DFT results

Within DFT (r2SCAN), ZrO₂ (polar orthorhombic Pca2₁) doped with Ni on 9.38% of the cation sublattice and charge-balanced by vacancies on 4.69% of O sites (0 GPa, Zr₂₉Ni₃O₆₁ quasirandom supercell, single configuration) is found to have a one third of the trace of the static dielectric tensor at fixed strain of 29.3, a low-frequency dielectric constant along [100], the long axis, at constant strain of 21.8, a strain-clamped static dielectric constant ε_bb of 26.5 and an ε_33^S (static, polar axis c) of 39.5.

The reaction O-H* + HfCl4 → O-HfCl3* + HCl on a-SiO₂ slab with 4.1 surface OH per nm² (1.45 nm² surface unit cell, gas-phase pressure of 10 Pa) was studied in transition-state theory on rev-vdW-DF2//r2SCAN+rVV10 (remark: this method missed its lab check on sticking probabilities; one patch of a glass that a learned potential made; the slab has a lower form), where its log10 of the site-normalised net rate (s⁻¹) at 150 °C, parallel reactions not considered equals 4.1, its log10 of the site-normalised net rate (s⁻¹) at 250 °C, parallel reactions not considered equals 3.7, its log10 of the site-normalised net rate (s⁻¹) at 350 °C, parallel reactions not considered equals 3.1 and its log10 of the site-normalised net rate (s⁻¹) at 450 °C, parallel reactions not considered equals 2.6.

Within hybrid DFT (HSE06), m-phase HfO₂ (P21/c) containing indium at 6.25% and niobium at 6.25% of all cations (0 GPa, Hf₂₈In₂Nb₂O₆₄ quasirandom supercell, single configuration) (remark: not checked against measurements) is found to have a direction-averaged optical permittivity of 4.35.

the first transition state in the aqueous cleavage of the Si-O bond of Si(NHSiH3)2(OH)-OSiH3 (a cluster model of silicon oxynitride) by H3PO4 (3 further explicit waters, etchant at 1 mol/L, associative path; at this point: Si-O forms) was studied in ωB97M-V/SMD//B3LYP-D4, where its Wiberg bond index of the Si–O bond to the leaving group equals 0.63, its IAO-derived charge of the silicon center equals 1.81 e, its intrinsic atomic orbital (IAO) charge of the departing oxygen equals -1.02 e and its WBI(Si–O, forming) equals 0.24.

the aqueous cleavage of the Si-Ge bond of SiH2F-GeH3 (a cluster model of SiGe) by HF2⁻ (3 further explicit waters, etchant at 1 mol/L, associative path) was studied in r2SCAN-D4/SMD//B3LYP-D4 (remark: this method missed its lab check), where its complexation free energy at 25 °C (reactant complex minus separated reactants) equals 24.1 kJ mol⁻¹, its free energy of intermediate 1 (adduct) at 25 °C with respect to the separated reactants equals 9.4 kJ mol⁻¹, its ΔG_TS2 relative to the free reactants (Si-Ge breaking, T = 25 °C) equals 45.3 kJ mol⁻¹, its relative free energy of the bond-cleaved second intermediate bearing a new group on its center (25 °C, sum of isolated reactants set to zero) equals 37.2 kJ mol⁻¹, its relative Gibbs energy of TS3 at 25 °C (Si-F bond formation and H transfer, separated reactants = 0) equals 36.8 kJ mol⁻¹ and its ΔG(isolated reactants → IM3) at 25 °C (bond broken and new group on the center in IM3) equals 15.6 kJ mol⁻¹.

C2H2 adsorbed on Ru(0001) precovered with 3.9 O per nm² (1.02 nm² cell) was studied in rev-vdW-DF2, where its net QTAIM charge on the adsorbate equals -0.63 e, its adsorption-induced work function change equals -0.33 eV and its highest harmonic vibrational frequency of the adsorbate equals 3002 cm⁻¹.

The etch reaction MgF2(s) + 2 HBr(g) → MgBr2(g) + 2 HF(g) of MgF₂(s) in P42/mnm was studied in RPBE//r2SCAN+rVV10 (remark: only r2SCAN+rVV10 has a lab check's verdict), where its overall reaction energy per atom removed equals 2.52 eV.

Within binary-encounter-Bethe (BEB) theory on Hartree-Fock orbitals with an ωB97M-V threshold, gaseous CCl2Br (name: bromodichloromethyl radical) (remark: not checked against measurements) is found to have a total cross section for ionization by electron impact at 10 eV of 0.169 Å², a total cross section for ionization by electron impact at 12 eV of 0.393 Å², a total cross section for ionization by electron impact at 15 eV of 1.66 Å², a total cross section for ionization by electron impact at 20 eV of 4.32 Å², a total cross section for ionization by electron impact at 30 eV of 8.01 Å² and a total cross section for ionization by electron impact at 50 eV of 11.0 Å².

Within DFT (r2SCAN), Al₀.₇₅Sc₀.₂₅N with 2.08% cation-site Gd doping in the layered-hexagonal (h-BN-type) phase, layers held planar (0 GPa, Al₃₅Sc₁₂GdN₄₈ quasirandom supercell, single configuration) (remark: not checked against measurements) is found to have a unit-cell parameter a of 3.416 Å and a c lattice parameter of 4.280 Å.

Within r2SCAN ΔSCF, the O atom (of those within 4 Å) whose 1s level changes most at an O vacancy holding one H (charge +1) in low-density amorphous InGaZnO₄ (5.24 g/cm³) (remark: not checked against measurements; a learned potential made the glass; some sites aren't minima in HSE06; some sites include a lasting rearrangement of the glass) is found to have a dispersion (1 s.d.) of oxygen 1s core-level shifts among 24 sites of 0.51 eV.

the reaction Si(CH3)3(N(CH3)2)* → Si(CH3)2(N(CH3)2)* + CH3* on Mo(110) was studied in harmonic transition-state theory on RPBE//rev-vdW-DF2 (remark: the reactant is unbound in this method, so this means little), where its log₁₀ of the forward rate constant k_f (s⁻¹) at 200 °C equals 3.2, its log₁₀ of the forward rate constant k_f (s⁻¹) at 300 °C equals 4.6 and its log₁₀ of the forward rate constant k_f (s⁻¹) at 400 °C equals 5.6.

Within r2SCAN+SOC + Boltzmann transport with a constant relaxation time, Ag₅Sr in P6/mmm, No. 191 (r2SCAN-optimized geometry) (remark: the same calculation in r2SCAN missed its lab check on Hall coefficients for a constant mean free path) is found to have an ordinary low-field Hall coefficient R_H for B ∥ a at 295 K (negative for electrons) of -0.844 ×10⁻¹⁰ m³/C, an ordinary Hall resistivity per unit field ρ_H/B at 295 K for weak B along c (negative for electron-like conduction) of -2.70 ×10⁻¹⁰ m³/C and a directionally averaged low-field Hall coefficient R_0 at T = 295 K of -1.46 ×10⁻¹⁰ m³/C.

Within rev-vdW-DF2//r2SCAN+rVV10, TiCl4 adsorbed on fluorinated bixbyite Y2O3(111), with 3.1 bridging F per nm² (coverage 0.52 per nm², intact) (remark: not checked against measurements; partly dissociated, with a bond stretched by over 18%; a bond of the surface opens) is found to have an E_slab+ads − E_slab − E_ads,free of -2.26 eV.

An O atom (bonded to 3 In at 2.05 to 2.22 Å) in amorphous In-Ga-Zn-O (In:Ga:Zn = 4:1:1) (pristine, quenched model 2) was studied in HSE06 on r2SCAN geometries (remark: such values missed their lab check; a learned potential made the glass), where its C_Q(¹⁷O) equals 5.95 MHz.

W on the Ga site in hexagonal GaN (direction-averaged, q = +3, n_def = 1e20 cm⁻³, carrier-phonon scattering not included) was studied in PBEsol (partly with r2SCAN force constants) + T-matrix and Boltzmann transport (remark: the same calculation in r2SCAN missed its lab check on dopants that give free carriers; from a small supercell, whose images affect the defect strongly), where its LTC at 300 K with the defect modelled solely by its mass difference ΔM equals 110 W/mK.

A surface O atom (bonded to H and 2 Al; donating an H bond to O; 2.5 Å below the adsorbate-free surface's top heavy atom) beside intact adsorbed TaF5 on amorphous Al₂O₃ surface with OH at an areal density of 7.2 nm⁻² (surface concentration Γ = 0.90 nm⁻²) was studied in r2SCAN on r2SCAN+rVV10 geometries (remark: one small patch, and a learned potential made the glass; the surface is metastable, as it has a lower form; a bond of the surface opens), where its Bader effective charge of oxygen in the ground state equals -1.55 e and its final-state partial charge on O from Bader analysis, including the charge of the core hole equals -0.91 e.